Compound & Symmetry & Theory & Result \\
\hline
Rb₂KRhF₆ & Fm3̄m & r2SCAN meta-GGA & electrons per atom (filled shells, Rb 4p) 6.0; band centre from the valence band top (filled shells, Rb 4p) -9.98 eV; electrons per atom (filled shells, K 3p) 6.0; band centre from the valence band top (filled shells, K 3p) -11.93 eV; electrons per atom (filled shells, Rh 4d) 7.1; band centre from the valence band top (filled shells, Rh 4d) -1.79 eV \\
Y₂NiZn₅ & Cmcm & r2SCAN meta-GGA & electrons per atom (filled shells, Y 4d) 2.6; band centre from the Fermi level (filled shells, Y 4d) -2.05 eV; electrons per atom (filled shells, Ni 3d) 9.0; band centre from the Fermi level (filled shells, Ni 3d) -1.57 eV; electrons per atom (filled shells, Zn 3d) 10; band centre from the Fermi level (filled shells, Zn 3d) -7.43 eV \\